Computed values

We ran r2SCAN+rVV10 on Bi2MgTe4 [R-3m] and found that its rms displacement along one axis at 298 K (Bi) is 0.117 Å, its rms displacement along one axis at 298 K (Mg) is 0.126 Å and its rms displacement along one axis at 298 K (Te) is 0.109 Å.
When Mg7N6Si [Ibam] is calculated with r2SCAN meta-GGA, the rms displacement along one axis at 298 K (Mg) is 0.077 Å, the rms displacement along one axis at 298 K (Si) is 0.055 Å and the rms displacement along one axis at 298 K (N) is 0.073 Å.
We ran r2SCAN meta-GGA on O6SrTeZr [P312] and found that its rms displacement along one axis at 298 K (Sr) is 0.092 Å, its rms displacement along one axis at 298 K (Zr) is 0.081 Å, its rms displacement along one axis at 298 K (Te) is 0.070 Å and its rms displacement along one axis at 298 K (O) is 0.094 Å.
When DyNaO8Pd6 [Pm-3] is calculated with r2SCAN meta-GGA, the rms displacement along one axis at 298 K (Na) is 0.116 Å, the rms displacement along one axis at 298 K (Dy) is 0.073 Å, the rms displacement along one axis at 298 K (Pd) is 0.061 Å and the rms displacement along one axis at 298 K (O) is 0.076 Å.